## the gas-phase dissociation SnH2(AsH3)⁺ → SnH(AsH3) + H⁺
ωB97M-V//ωB97X-D3(BJ) results
remark: not checked against measurements
energy of dissociation at 0 K: 8.65 eV

## CH3NCH2 adsorbed on Al-terminated Al3Ti(110)
r2SCAN+rVV10//rev-vdW-DF2 results
remark: the same calculation in rev-vdW-DF2 missed its lab check on binding energies
harmonic ΔG_ads at 200 °C, 10 Pa: -0.05 eV
harmonic ΔG_ads at 300 °C, 10 Pa: 0.23 eV
harmonic ΔG_ads at 400 °C, 10 Pa: 0.51 eV

## clean Si(100)-p(2×2) surface with asymmetric dimers, surface Si atom (bonded to 3 Si, and to Se of the adsorbate; 0.3 Å below the adsorbate-free surface's top heavy atom) beside reacted H2Se (split into HSe (on Si) and H (on Si)), coverage 0.85 per nm²
r2SCAN+rVV10 results
remark: other products may be lower
shortest Si–Si bond length: 2.36 angstrom
longest Si–Si bond: 2.44 angstrom
Si–Se bond length to the adsorbate: 2.30 angstrom

## a-Si3N4 with 4.3 NH2/nm² and 4.3 NH/nm², reaction C2H7ClNSi* + H* → C2H8ClNSi at a full inhibitor layer of dichlorodimethylsilane (bound by SiMe2Cl2 + H* → SiC2H6Cl* + HCl; 2.6 per nm²), 1.16 nm² cell
transition-state theory on ωB97M-V//r2SCAN+rVV10 results
remark: r2SCAN+rVV10 missed its lab check on layers' densities and losses; its edge-sharing tetrahedra may be unusually reactive; one patch of a glass that a learned potential made; the products lie above the transition state; the slab has a lower form
k_B T² d ln k_fwd/dT at 250 °C: 2.49 eV
log10 of the first-order rate constant of the forward reaction in s⁻¹ at 250 °C: -10.9